{"formula": "MgAl2O4 spinel", "sg": "Fd-3m, no. 227", "case": "lithium replacing magnesium (LiMg), chemical potentials referenced to the elemental phases", "xc": "r2SCAN with HSE06 band edges", "remark": "not checked against measurements", "defect formation energy E^f for a mid-gap Fermi level [eV]": 1.91, "thermodynamically stable charge state at EF = E_VBM + Eg/2 [e]": -1}
{"formula": "pair of neutral Cu and Nb atoms in vacuum", "case": "most stable electronic state found, plus sign indicates excess positive charge on the Nb side", "xc": "scalar-relativistic r2SCAN", "net electric dipole at a pair distance of 1.3 Å [D]": 4.47, "net electric dipole at a pair distance of 1.4 Å [D]": 4.19, "net electric dipole at a pair distance of 1.5 Å [D]": 3.89, "net electric dipole at a pair distance of 1.6 Å [D]": 3.58, "net electric dipole at a pair distance of 1.8 Å [D]": 1.77, "net electric dipole at a pair distance of 2 Å [D]": 1.48}